First-principles data

PbO (C2/c), (010) slab by r²SCAN => surface energy γ 0.2 J/m²
SiB6CP6 (R3m), (11-20) slab by r2SCAN+rVV10 => surface energy γ 2.4 J/m²
Ag7Hg(AsO4)(SO4)Te2 (P21), (010) slab by r²SCAN => surface energy γ 0.4 J/m²
Bi3TaO7 (C2221), (001) slab by r²SCAN => surface energy γ 0.6 J/m²
Zr3Ag2Al (P4/mmm), (001) slab by r²SCAN => surface energy γ 1.5 J/m²
FrLuO2 (R-3m), (0001) slab by r2SCAN+rVV10 (remark: may be polar) => surface energy γ 1.9 J/m²
TaS2 (P-62c), (0001) slab by r2SCAN+rVV10 => surface energy γ 0.2 J/m²
YHfNi2 (Amm2), (001) slab, spin polarization neglected by r²SCAN => surface energy γ 1.3 J/m²